Simulation summary

[transition-state theory on optB88-vdW//r2SCAN+rVV10] methylated a-SiO₂ slab modeling SiOCH, bearing 2.8 Si-CH₃ groups and 1.4 OH groups per nm², reaction O-H* + Mo(C6H6)2 → O-Mo(C6H6)(C6H6·H)*, in-plane cell area 1.45 nm², pressure of the gas 10 Pa (remark: r2SCAN+rVV10 missed its lab check on sticking probabilities; a lower path may exist; a structure isn't fully relaxed; one patch of a glass that a learned potential made; the product can fall back, so it assumes a further step that takes 1 s; the slab may have a lower form): log10 of the net rate per site in s⁻¹, ignoring competing reactions (150 °C) = -6.4, log10 of the net rate per site in s⁻¹, ignoring competing reactions (250 °C) = -7.6, log10 of the net rate per site in s⁻¹, ignoring competing reactions (350 °C) = -8.6, log10 of the net rate per site in s⁻¹, ignoring competing reactions (450 °C) = -9.3